Simulation summary

Task: estimate the GFN1-xTB (tight binding) result for GeSi5N8 (space group F-43m) (-0.8% uniaxial strain along [111]).
Answer: atomic volume 9.2 A^3/atom

Task: estimate the HLE17 result for CdAg$_{2}$O$_{4}$ (space group I4$_{1}$/a).
Answer: theoretical VBM–CBM gap 0.90 eV

Task: estimate the DFT-HSE06 result for HfZr2Ru3Fe3Si3 (space group Imm2).
Answer: mean bond length at the Hf site for 8-fold coordination 2.608 Å

Q: What does PET-OMAD-S+D3(BJ) (machine-learned potential) give for Ga4AlAs3Sb2 (space group R3m) (-2.4% biaxial strain in the (10-10) plane)?
A: The atomic volume is 23.5 A^3/atom.

Task: estimate the DFT-HSE06 result for MgSc2O4 (space group Imma).
Answer: K$_{0}$ 165 GPa

Task: estimate the DFT-HSE06 result for WMo$_{3}$C$_{4}$ (space group Cm).
Answer: heat of formation 0.32 eV per atom

Q: What does DFT-PBEsol give for MoW$_{2}$TaP$_{4}$ (space group P3m1)?
A: The mean density of states in a window of roughly ±0.2 eV centred on E$_{F}$ is 0.429 states/eV per atom, the VRH shear modulus G is 142.3 GPa, the E$_{VRH}$ is 356.7 GPa, the C11 is 355.7 GPa, the C12 is 139.9 GPa and the C13 is 180.8 GPa.

Task: estimate the PET-OMat-S+D3(BJ) (machine-learned potential) result for Al$_{3}$InP$_{4}$ (space group P$\bar{4}$m2) (at 1 GPa).
Answer: lattice thermal conductivity at 300 K, averaged over x, y and z 27.38 W m⁻¹ K⁻¹, 300 K lattice thermal conductivity (LTC) transverse to the c axis 33.01 W m⁻¹ K⁻¹, c-axis κ$_{lat}$ at 300 K 16.13 W m⁻¹ K⁻¹ and isotropic average of the lattice thermal conductivity tensor at 300 K in the absence of isotopic disorder 27.43 W m⁻¹ K⁻¹

Q: What does GLLB-SC give for AlCd$_{2}$LiSe$_{4}$ (space group I$\bar{4}$) (at 2 GPa)?
A: The theoretical VBM–CBM gap is 3.24 eV.

Task: estimate the OFR2 result for Sc$_{2}$Si$_{3}$Ge (space group R$\bar{3}$m).
Answer: mean density of states in a window of roughly ±0.2 eV centred on E$_{F}$ 0.776 states/eV per atom

Task: estimate the DFT-HSE06 result for Ga$_{2}$In$_{4}$P$_{3}$As$_{3}$ (space group P3m1) (at 4 GPa) (remark: without LO-TO splitting).
Answer: highest optical phonon frequency at Γ 391 cm⁻¹

Q: What does DFT-PBEsol give for BaCsF$_{3}$ (space group R3c) (remark: without LO-TO splitting)?
A: The highest optical phonon frequency at Γ is 373 cm⁻¹.

Task: estimate the DFT-PBEsol result for cubic GaMn$_{3}$ (space group Fm$\bar{3}$m).
Answer: atomic volume 11.6 A^3/atom

Task: estimate the DFT-r2SCAN result for In$_{2}$NiCo (space group P4/mmm).
Answer: atomic volume 15.2 A^3/atom

Q: What does WC give for hexagonal La$_{2}$O$_{3}$ (space group P$\bar{3}$m1)?
A: The theoretical min. direct gap is 3.896 eV.
As measured, La2O3 (C-form, Ia-3) has an optical gap of 5.6 eV (film, onset of strong absorption, UV absorption edge).

Q: What does r2SCAN+D4 give for C4O6 (space group P21/c) (at 2 GPa)?
A: The theoretical VBM–CBM gap is 4.16 eV.